Calculated properties

DFT-PBEsol gives a CuInP2S6-type monolayer of CuGaP2Se6 in its polar form (the polar form is taken with its dipole pointing up, doped by two symmetric gates, carriers at 300 K, atoms held fixed, steps are vacuum above minus below, each extrapolated to the plane midway between the outermost atoms) (remark: not checked against measurements) an electrostatic potential step with 10×10¹³ holes per cm² of 339.3 mV, an electrostatic potential step with 3×10¹³ holes per cm² of 346.0 mV, an electrostatic potential step with 1×10¹³ holes per cm² of 339.7 mV, an electrostatic potential step with no carriers of 331.7 mV, an electrostatic potential step with 1×10¹³ electrons per cm² of 323.0 mV and an electrostatic potential step with 3×10¹³ electrons per cm² of 309.1 mV.